Computed values

1. Ni3Al9Si (P63/mmc): r2SCAN meta-GGA (remark: metallic, and in good metals electrons carry most of the heat) B/G ratio 2.35, longitudinal elastic wave velocity (vl) 6.90 km s⁻¹, transverse wave speed cT 3.60 km s⁻¹, average elastic wave velocity vm 4.03 km s⁻¹, Debye temperature 500 K, glass limit of κ_lat 1.4 W/(m K)
2. triclinic BaN₄ (P1̄): r2SCAN meta-GGA (remark: metallic, and in good metals electrons carry most of the heat) B/G ratio 2.27, longitudinal elastic wave velocity (vl) 4.11 km s⁻¹, transverse wave speed cT 2.16 km s⁻¹, average elastic wave velocity vm 2.42 km s⁻¹, Debye temperature 283 K, glass limit of κ_lat 0.72 W/(m K)